Computed values

one-shot HSE06 on r2SCAN+rVV10 orbitals and geometries predicts that a freestanding ZrO₂ membrane with (001) faces and 6 cation layers, derived from the monoclinic P21/c polymorph (2×1 cell, bare, doped with 2 La for Zr and 1 O vacancy per 54 Å² cell, dopants in the outermost cation layer) (remark: the same calculation in r2SCAN+rVV10 missed its lab check; includes a lasting rearrangement of the host; the doped film is only metastable with the dopants in the middle) has a relative energy of La at this site vs. the film center (negative if more stable here) of -1.032 eV per La.